Simulation summary

We ran PBEsol on tetragonal baria [P42/mnm] and found that its volume is 26.3 Å³ per atom.
When cubic ordered Mg0.75Cd0.25S [P-43m] is calculated with r2SCAN, the volume is 23.3 Å³ per atom.
We ran PBEsol on triclinic KTlCu2Br3Cl [P1] and found that its mean electronic relative permittivity is 4.254 and its long-wavelength refractive index (mean over directions) is 2.062.
When KPbSeI [R3m] is calculated with PBEsol, the energy of formation is -1.01 eV per atom.